First-principles data

(OH + H)/Si(100)-(2×1) with one pair on every dimer and all pairs oriented alike along the row, band of the Mo-Cl stretch of Cl bonded to Mo (mixed with the skeletal bend at Mo bonded to Cl and three O; one mode per cell) at the reacting site before the step O-H* + O-MoO2Cl* → (O)2MoO2* + HCl (earlier: MoO2Cl2 binds at O-H and loses Cl as HCl), 1.2 nm² supercell by PBEsol (remark: not checked against measurements; another conformer than in r2SCAN+rVV10) => IR intensity per cell with the field normal to the surface 30 km/mol
alpha-cristobalite SiO<sub>2</sub> (101) surface carrying 4.9 × 10¹⁴ single silanols/cm², band of the Si-O stretch of O bonded to Mo and Si (mixed with the rock of CH3 bonded to N; one mode per cell) at the reacting site after the step O-H* + Mo(NtBu)2(NMe2)2 → O-Mo(NtBu)2(NMe2)* + HNMe2, 1.6 nm² supercell by PBEsol (remark: not checked against measurements; the product may have lower forms) => IR intensity per cell with the field normal to the surface 340 km/mol
β-Si<sub>3</sub>N<sub>4</sub>(0001) with 6.0 NH<sub>2</sub>/nm² and 6.0 NH/nm², band of the Hf-N stretch of NH2 bonded to Hf and N (mixed with the symmetric Hf-N stretch of NH2 bonded to Hf and Si; one mode per cell) at the reacting site after the step N-HfCl3* + N2H4 → N-HfCl2(NHNH2)* + HCl (earlier: HfCl4 binds at N-H and loses Cl as HCl), 1.5 nm² supercell by rev-vdW-DF2 (remark: not checked against measurements; the product may have lower forms; less sure, as it couples to atoms that were held) => IR intensity per cell with the field normal to the surface 1.9 km/mol
amorphous InGaZnO4 with 6.9 OH per nm², band of the skeletal bend at C bonded to three C and N (mixed with the skeletal bend at SiH2 bonded to N and O; the 3rd highest in wavenumber of 3 such; one mode per cell) at the reacting site before the step O-SiH2(NHtBu)* + H2O → O-SiH2(OH)* + tBuNH2 (earlier: SiH2(NHtBu)2 binds at O-H and loses NHtBu as tBuNH2), 1.2 nm² cell by rev-vdW-DF2 (remark: not checked against measurements; one small patch, and a learned potential made the glass) => IR intensity per cell with the field normal to the surface 0.1 km/mol
clean monoclinic HfO<sub>2</sub>(-111) surface, band of the antisymmetric C-H stretch of CH3 bonded to N (the 2nd highest in wavenumber of 3 such; 2 modes per cell) at the reacting site after the step SiMe2(NMe2)2 → SiMe2(NMe2)* + NMe2*, 1.3 nm² supercell by PBEsol (remark: not checked against measurements; the product may have lower forms; rough, from few k-points) => I<sub>IR</sub> per cell (in-plane, x + y) 67 km/mol
hydroxylated α-Al<sub>2</sub>O<sub>3</sub>(0001) (15.3 bridging OH/nm²), band of the bend of OH bonded to two Al (the highest in wavenumber of 4 such; one mode per cell) at the reacting site after the step O-SiMe3* + ZnEt2 → O-ZnEt* + SiMe3Et (earlier: SiMe3(NMe2) binds at O-H and loses NMe2 as HNMe2), 1.4 nm² supercell by r²SCAN+rVV10 (remark: not checked against measurements; the product may have lower forms) => IR intensity per cell with the field normal to the surface 14 km/mol